Computed values

RPBE//r²SCAN+rVV10 run on (10-10) face of α-quartz SiO2 carrying 7.6 vicinal silanol groups per nm², etch step (*O)3SiF + HF(g) + NH3(g) → (*O)2SiF2 + *OH + NH3(g) (HF breaking the Si-O back bond, with NH3 as the proton's relay), 1.31 nm² cell (remark: r2SCAN+rVV10 missed its lab check on barriers; a higher saddle may lie on the way; the reference surface relaxed to a lower form) finished: transition state energy E_TS referenced to the free reactants = 0.92 eV, reverse barrier from the adsorbed products = 0.17 eV
rev-vdW-DF2 on r²SCAN+rVV10 geometries run on GeSe glass, reaction Ge-Ge + CH3OH → Ge-OCH3 + H-Ge of one molecule with one Ge-Ge bond, at one 2.47 Å bond picked as typical, with the attacked Ge bonded to 2 Se and 2 Ge, and the leaving Ge to 2 Se and 2 Ge at angles of 91°, 102° and 151° to the bond (remark: barely checked against measurements; a learned potential made the glass; probably about 0.2 eV too low, to judge by coupled cluster on molecules) finished: ΔE‡ (relative to the separated gas molecule and glass) = 2.02 eV, activation energy relative to the molecule's lowest-energy state next to the bond = 2.73 eV